Calculated properties

r2SCAN-D4//ωB97X-D3(BJ) run on gas-phase dissociative ionization e⁻ + Co(CO)(NO)(NCMe) → Co(NO)(NCMe) + CO⁺ + 2 e⁻, NCMe: acetonitrile (remark: not checked against measurements) finished: minimum energy thermochemically required for the reaction at 0 K = 15.33 eV
PBE0-D3(BJ)//ωB97X-D3(BJ) run on dissociative ionization of gaseous BCl(NH2) into B(NH2) + Cl⁺ + 2 e⁻ by electron impact (remark: not checked against measurements) finished: minimum energy thermochemically required for the reaction at 0 K = 17.00 eV